Simulation summary

formula, symmetry, case, method, remark, result
ScF3(100) at its fivefold site, -, "reaction Sc(HCOO)3* → Sc vacancy + Sc(HCOO)3(g) at a top Sc atom (originally bonded to 5 F), 1.62 nm² slab cell", HSE06-D3(BJ)//r2SCAN+rVV10, not checked against measurements; a state may be metastable; the vacancy's form may be peculiar to r2SCAN+rVV10, desorption energy of the etch product 5.97 eV
the gas-phase dissociative ionization e⁻ + ScCl2(NHMe) → ScCl(NHMe)⁺ + Cl + 2 e⁻, -, -, B2GP-PLYP-D3(BJ)//ωB97X-D3(BJ), not checked against measurements, thermochemical threshold energy at 0 K 11.59 eV
monoclinic AuAl, "P21/m, no. 11", "Al_Au–V_Au defect complex, lattice parameter β = 92 deg", DFT (PBEsol), the same calculation in r2SCAN missed its lab check on diffusion in compounds, effective formation energy (stoichiometric crystal at 300 °C) 1.72 eV
tetragonal TiAl3, "I4/mmm, no. 139", "manganese on the titanium site (Mn_Ti), rich limits from the elemental reference phases or the onset of spontaneous vacancy formation, neglecting secondary compound phases", PBEsol on r2SCAN geometries, not checked against measurements, "solution energy (Ti-rich, Mn from bulk Mn) 1.18 eV; solution energy (Al-rich, Mn from bulk Mn) -0.43 eV"
In3AlAs4, P-43m, "Ti on In's site, an ordered alloy", DD-RSH-CAM, this method missed its lab check on levels, zero phonon line (electron capture at charge +1) 0.98 eV
"rearranged form of amorphous InGaZnO4 with OH, after adsorbing 6.9 HF per nm²", -, "removal of one surface atom as GaF3(g), 1.16 nm² cell", r2SCAN+rVV10, "not checked against measurements; a rebuilt layer, which a real surface needn't reach; an upper bound; one patch of a glass that a learned potential made", "removal energy (at the easiest site found, with any ligands taken from the surface) 4.04 eV"
gas-phase dissociation SbH2(NHMe)⁺ → SbH(NHMe) + H⁺, -, -, ωB97M-V//ωB97X-D3(BJ), not checked against measurements, dissociation energy at 0 K 8.05 eV
gas-phase reaction Al(CH3CH(CH3)O)(CH3)2 + cyclo[OSiH2OSiH2OSiH2] → Al(OSiH2OSiH2OSiH2CH3)(CH3CH(CH3)O)(CH3), -, second reactant: a molecular model of a siloxane ring of three Si; surface modeled: silica, PBE0-D3(BJ)//ωB97X-D3(BJ), not checked against measurements, "activation enthalpy at 298 K (from separated reactants, singlet path) 17.9 kJ/mol"
amorphous In-Ga-Zn-O (In:Ga:Zn = 4:1:1), -, "O atom (bonded to 2 In and 2 Zn; 3.49 Å from the defect) at an O vacancy holding one H (charge +1; as H on metal; the missing O was bonded to 4 In; nearest metals In at 2.0 Å, In at 2.1 Å, In at 2.2 Å, In at 2.8 Å and In at 3.7 Å)", LAK on r2SCAN geometries, such values missed their lab check; a learned potential made the glass, quadrupole coupling C_Q of ¹⁷O -2.88 MHz
reactant complex of the gas-phase reaction HfCp2Cl2 + SiH(OSiH3)3 → Hf(Si(OSiH3)3)Cp2Cl + HCl, -, singlet; second reactant: a molecular model of a hydride; surface modeled: silica, ωB97X-D3(BJ), -, H-Cl distance (bond that the reaction forms) 3.21 Å; H-Cl Mayer bond order (bond that the reaction forms) 0.00
uncovered Pt(111) substrate, -, "one impact of a neutral 6.8 eV Xe atom, angle to normal: 30°, impact parameters: 0.92 Å and 1.86 Å (two top-layer Pt atoms), slab temperature: 0 K, time: at max. force on projectile", RPBE on r2SCAN geometries, "not checked against measurements; one trajectory, not a mean", potential energy (relative to the slab at rest and the projectile far away) 4.78 eV
gas-phase dissociative ionization e⁻ + MoPhCl5 → MoCl5 + Ph⁺ + 2 e⁻, -, -, r2SCAN-D4//ωB97X-D3(BJ), not checked against measurements, thermochemical threshold energy at 0 K 9.05 eV